Computed values

r²SCAN+U gives the barium iron tin oxide Ba3Fe2SnO9 in #164 a (ρλ)_max (worst transport axis) of 60.9 ×10⁻¹⁶ Ω m² and a charge-current spin polarization P_j of 89 %.
r²SCAN shifted to the HSE06 gap gives Ag3Co(CN)6 in #162 a direct absorption onset at α = 1 μm⁻¹ of 5.01 eV, a calculated absorption onset relative to the band gap of 0.15 eV, a direct absorption onset at α = 10 μm⁻¹ of 5.10 eV, an optical absorption coefficient for vertical transitions at a wavelength of 589 nm of 0.00 per μm and a η_max of an ideal 0.5 μm thick solar cell (direct transitions only) of 0.0 %.
r2SCAN gives KNaCdO2 in C2/m a cell volume per atom of 17.9 A^3/atom.
r2SCAN gives Tb2ReB6 in Pbam an orbital-resolved DOS at E_F for Tb 5d (eV⁻¹ per Tb atom) of 0.15, an orbital-resolved DOS at E_F for Re 5d (eV⁻¹ per Re atom) of 0.77 and an orbital-resolved DOS at E_F for B 2p (eV⁻¹ per B atom) of 0.083.
HSE06 gives the barium zirconium oxide Ba2Zr2O5 in #74 a calculated VBM–CBM gap of 0.00 eV.
r2SCAN predicts that the Y-Pd-Cu-Ga compound Y2PdCuGa4 in #38 has a 4s-projected electron count per Ga site in the occupied bands of 1.1, a barycentre of the filled part of the Ga 4s band referenced to the Fermi energy of -6.82 eV, a 4p-projected electron count per Ga site in the occupied bands of 2.3 and a barycentre of the filled part of the Ga 4p band referenced to the Fermi energy of -3.03 eV.
r2SCAN gives YMgPdCu in F-43m an interband part of Im ε(ω) at a photon energy of 3 eV of 6.2 and an interband part of Im ε(ω) at a photon energy of 5 eV of 6.0.
r2SCAN gives the barium lanthanum nitride BaLaN4 in #5 a bulk elastic modulus of 80 GPa.
r²SCAN shifted to the HSE06 gap gives the yttrium plutonium oxide Y6PuO12 in #148 a direct absorption onset at α = 1 μm⁻¹ of 3.57 eV, a calculated absorption onset relative to the band gap of 0.79 eV, a direct absorption onset at α = 10 μm⁻¹ of 4.25 eV, an optical absorption coefficient for vertical transitions at a wavelength of 589 nm of 0.00 per μm and a η_max of an ideal 0.5 μm thick solar cell (direct transitions only) of 1.8 %.
r²SCAN+rVV10 gives the cesium thallium tin chloride CsTl2Sn2Cl7 in #44 a m*_DOS (electrons) of 3.0 m0, an effective conduction band density of states (300 K) of 1.3e+20 cm^-3, an energy separation between the two lowest conduction bands of 0.00 eV, a m_h of 0.61 m0, a density of states effective mass of holes of 2.2 m0 and an effective density of states for holes at T = 300 K of 8e+19 cm^-3.
r²SCAN+U gives the strontium vanadium tungsten oxide Sr2VWO6 in #12 a nearest-neighbour bond length d(W–O) of 1.91 Å, a nearest-neighbour bond length d(V–O) of 1.97 Å and a nearest-neighbour bond length d(Sr–O) of 2.63 Å.
r2SCAN gives Sr3Al4Ge2 in P-62m a σ_abs/V for a small spherical nanoparticle in water at λ = 400–700 nm of 15 μm²/μm³ and a σ_abs/V for a small spherical nanoparticle in water at λ = 700–1350 nm of 4.6 μm²/μm³.